| formula | system | functional | remark | core-level In 3d binding-energy shift (relative to its element's mean in the defect-free film) [eV] |
|---|---|---|---|---|
| low-density amorphous InGaZnO4 (5.53 g/cm³) | In atom (with a share of the trapped electrons; neighbours O at 2.11 and 2.26 Å; nearest metal Ga at 2.91 Å; 2.31 Å from the defect) at an O vacancy holding one H (charge -1; as H on metal; the missing O was bonded to 1 In, 1 Ga and 2 Zn; nearest metals Zn at 1.9 Å, Ga at 1.9 Å, In at 2.3 Å, Zn at 2.4 Å and Ga at 3.5 Å) | LAK ΔSCF on r2SCAN geometries | not checked against measurements; a learned potential made the glass; it may ionize in a larger cell; metals trap two of the electrons, and in HSE06 such forms are almost never as stable as charge +1; without the cell's charged background, about 0.2 eV higher per unit of positive charge | -0.48 |